Simulation summary

When gaseous InF(NH2)⁻ (singlet, anion of: amidofluoroindium) is calculated with ωB97X-D3(BJ), the Hirshfeld charge on In is -0.07 e, the Hirshfeld charge on F is -0.51 e and the Hirshfeld partial charge on the amido ligand is -0.43 e.
When a single Rh adatom at an A step (with a square microfacet), with Ta in every second site of its edge, of Rh(111) is calculated with RPBE (remark: the added element's arrangement is assumed), the step attachment energy at the ascending step edge, relative to the terrace (negative if bound to the step) is -1.367 eV.
We ran PBEsol ΔSCF on r2SCAN+rVV10 geometries on a Cl atom (in Cl2Ti; bonded to Ti, and to Mo of the surface) of the adsorbed product of the step TiCl3* → TiCl2* + Cl* (earlier: TiCl4 dissociates at its bond to Cl) on clean Mo(110) surface (adsorbed at a surface density of 0.89 × 10¹⁴ per cm²) (remark: not checked against measurements; the product may have lower forms) and found that its Cl 2p3/2 core-level shift (CLS) from Cl bound to Ti in gas-phase TiCl₄ after conversion to the vacuum scale by adding the adsorbate-free surface's work function is -2.29 eV.
We ran HSE on a substitutional tantalum impurity at the tin site (Ta(Sn)) in alpha-tin monoxide (remark: an unsure finite-size correction; spin-orbit coupling matters here, and is left out; less sure for a partly filled d or f shell; a charge may not be stable; this method missed its lab check) and found that its (2+/+) defect level above the top of the valence band is 0.12 eV and its (2+/+) defect level below the bottom of the conduction band is 0.22 eV.
We ran r2SCAN+rVV10 on a 4-atom W nanocluster on the clean (101̄0) face of wurtzite-type ZnO (most stable horizontal arrangement) and found that its shortest W-W distance in the cluster is 2.28 Å, its shortest adsorbate–O(surface) distance is 2.02 Å, its cluster net charge from Bader analysis is 1.64 e, its Hirshfeld net spin population N↑ − N↓ of the cluster is 0.0 Bohr magnetons and its cluster–support adhesion energy, E_adh (gas-phase cluster fixed in the adsorbed geometry as reference, positive for binding) is 7.97 eV.
When one H2 molecule in amorphous SiCN:H dielectric whose H atomic fraction is 21% (represented by Si₄₆N₃₂C₂₆H₂₈) is calculated with transition-state theory on PBE0-D3(BJ) on r2SCAN+rVV10 geometries (remark: not checked against measurements; the glass is a bond-switching model; for the intact gas, which may also react with the glass; uncertain by an order of magnitude or more; a real film may be far more permeable), the base-10 logarithm of the dilute-gas permeability P in mol/(m s Pa) at 25 °C, median across 5 cells is -27.1, the base-10 logarithm of the dilute-gas permeability P in mol/(m s Pa) at 200 °C, median across 5 cells is -22.0 and the base-10 logarithm of the dilute-gas permeability P in mol/(m s Pa) at 400 °C, median across 5 cells is -19.4.
When the gas-phase dissociative ionization e⁻ + Mo(NCMe) → Mo + MeCN⁺ + 2 e⁻ (NCMe: acetonitrile) is calculated with ωB97M-V//ωB97X-D3(BJ) (remark: not checked against measurements), the thermochemical threshold at 0 K is 12.44 eV.
When CHC adsorbed on the Al/Co termination of CoAl(110) is calculated with RPBE//rev-vdW-DF2 (remark: the same calculation in rev-vdW-DF2 missed its lab check), the formation energy relative to CH₄(g) and H₂(g) is 3.15 eV.
When the reaction SnH(OH)₃(g) + e⁻ → Sn(OH)₃⁻(g) + H(g) is calculated with r2SCAN-D4//ωB97X-D3(BJ) (remark: not checked against measurements), the thermochemical threshold at 0 K is 0.01 eV.
When the gas-phase ligand exchange Al(CH3)2Cl + Al(C2H5)3 → Al(C2H5)(CH3)Cl + Al(C2H5)2(CH3) is calculated with collision theory for hard spheres 5 Å across (remark: not checked against measurements; no saddle was found, and the real rate may be far lower), the common logarithm of an upper bound on the second-order rate coefficient in cm³ molecule⁻¹ s⁻¹ at 100 °C in the infinite-pressure limit is -9.6, the common logarithm of an upper bound on the second-order rate coefficient in cm³ molecule⁻¹ s⁻¹ at 200 °C in the infinite-pressure limit is -9.5, the common logarithm of an upper bound on the second-order rate coefficient in cm³ molecule⁻¹ s⁻¹ at 300 °C in the infinite-pressure limit is -9.5 and the common logarithm of an upper bound on the second-order rate coefficient in cm³ molecule⁻¹ s⁻¹ at 400 °C in the infinite-pressure limit is -9.5.
We ran HISS on interstitial O in non-crystalline In-Zn oxide of metal ratio In:Zn = 1:5 (at a site where it rests at charge 0 as a peroxide ion, with O bonded to Zn at 1.99 Å, Zn at 2.01 Å, Zn at 2.30 Å, and O bonded to Zn at 1.96 Å, Zn at 2.05 Å, Fermi level at the conduction band minimum, against ½O2) (remark: a learned potential made the glass; not checked against measurements, and a related check on crystals missed; a single hole may be bound too weakly; one site in one model) and found that its formation energy at charge -1 is 0.58 eV.
We ran PW6B95-D3(BJ)//ωB97X-D3(BJ) on the product complex of the gas-phase protolysis Al(N(CH3)2)3 + CH3OH → Al(N(CH3)2)2(CH3O) + HN(CH3)2 (singlet) (remark: not checked against measurements) and found that its 298 K enthalpy referenced to the isolated reactants is -164.4 kJ mol⁻¹.
We ran HSE06 on r2SCAN geometries on an additional copper atom in the amorphous Al₃O₃N matrix (mean over the most stable site of each cell) (remark: not checked against measurements; a learned potential made the glass; charge or spin leaves the guest in some cells) and found that its (2+/+) defect level above the top of the valence band is 1.27 eV.
When dissociative electron ionisation of an isolated WS molecule into W⁺, neutral S and 2 outgoing electrons is calculated with PBE0-D3(BJ)//ωB97X-D3(BJ) (remark: not checked against measurements; a ground state's spin is unsure), the thermochemical threshold at 0 K is 12.54 eV.
When an O atom (bonded to 1 In and 3 Ga; 2.67 Å from the defect) at an O vacancy holding one H (charge -1; as H on metal; the missing O was bonded to 1 In and 2 Ga; nearest metals Ga at 1.9 Å, In at 2.0 Å, Ga at 2.4 Å, Ga at 3.4 Å and Ga at 3.6 Å) in amorphous In-Ga-O with In:Ga = 1:5 is calculated with LAK on r2SCAN geometries (remark: such values missed their lab check; a learned potential made the glass; metals trap two of the electrons, and in HSE06 such forms are almost never as stable as charge +1; the sign means little, as η is near 1), the C_Q(¹⁷O) is 2.78 MHz.
We ran r²SCAN on Mg on Si's site next to P on Si's site in beta-Si3N4 [P63/m] (charge -1, C1 symmetry, local vibrational mode: the 2nd highest of 4 found about its light atoms, mostly of atoms other than the defect's P) (remark: further local modes may be missing) and found that its fraction of the mode's kinetic energy on a nearby N atom is 0.40, its modal KE fraction (N neighbour, 1.57 Å from defect P) is 0.28 and its KE(defect P)/KE(mode) is 0.06.